First-principles data

## AgZn2MnSe4 (I-42m)
r2SCAN results
g(E_F): 0.32 per eV per atom

## W2RhPt (Pmm2)
r2SCAN results
g(E_F): 0.47 per eV per atom

## Sc3Cu2 (P4/mmm)
r2SCAN results
g(E_F): 0.69 per eV per atom

## TiSe (P21/m)
r2SCAN+rVV10 results
g(E_F): 0.49 per eV per atom

## Ca2Ni7ZnAs3 (I-4m2)
r2SCAN results
g(E_F): 0.55 per eV per atom

## Sc5Ni4Au (P4/mmm)
r2SCAN results
g(E_F): 0.73 per eV per atom

## YCoGa4 (Pmma)
r2SCAN results
g(E_F): 0.26 per eV per atom

## BaNi3Ag2 (P6/mmm)
r2SCAN results
g(E_F): 0.86 per eV per atom

## 4H-BaCrO3 (P63/mmc)
r2SCAN+U results
g(E_F): 0.60 per eV per atom

## HfTi2Se4 (C2/m)
r2SCAN results
g(E_F): 0.35 per eV per atom

## Mg3RuPd2Sn3 (P-62m)
r2SCAN results
g(E_F): 0.38 per eV per atom

## Gd2PtAl4Ge2 (I4/mmm)
r2SCAN results
g(E_F): 0.34 per eV per atom

## TiCrGaC (P63mc)
r2SCAN results
g(E_F): 0.35 per eV per atom

## Ta3CP (Cmcm)
r2SCAN results
g(E_F): 0.48 per eV per atom

## TiMn3Ga2C2 (P3m1)
r2SCAN results
g(E_F): 0.34 per eV per atom

## YPd5Ga2 (Immm)
r2SCAN results
g(E_F): 0.42 per eV per atom

## Au6GaGe2 (C2/m)
r2SCAN results
g(E_F): 0.37 per eV per atom

## ScZrCoCu (F-43m)
r2SCAN results
g(E_F): 0.59 per eV per atom

## TaRhAu2 (I-4m2)
r2SCAN results
g(E_F): 0.53 per eV per atom

## Sr2Pd5Pt5 (Pmmm)
r2SCAN results
g(E_F): 0.65 per eV per atom

## AcCuSb2 (P4/nmm)
r2SCAN+rVV10 results
g(E_F): 0.29 per eV per atom

## ZrCu4Al8 (I4/mmm)
r2SCAN results
g(E_F): 0.27 per eV per atom

## CsCl-type NdTl
r2SCAN results
g(E_F): 0.61 per eV per atom

## Ag2InSn (P4/mmm)
r2SCAN results
g(E_F): 0.32 per eV per atom

## Ca2Ni3 (Immm)
r2SCAN results
g(E_F): 0.57 per eV per atom

## VW4Cr (P4/mmm)
r2SCAN results
g(E_F): 0.41 per eV per atom

## Ta2MnFe3 (R-3m)
r2SCAN results
g(E_F): 0.73 per eV per atom

## Zr6FeRu5 (Immm)
r2SCAN results
g(E_F): 0.31 per eV per atom

## ordered Hf0.25Zr0.75Pd3 (P4/mmm)
r2SCAN results
g(E_F): 0.25 per eV per atom

## SrRhV2O8 (P-3m1)
r2SCAN results
g(E_F): 0.36 per eV per atom

## Mn5Co (Cmmm)
r2SCAN results
g(E_F): 0.66 per eV per atom

## SrRhInSn (R3m)
r2SCAN results
g(E_F): 0.52 per eV per atom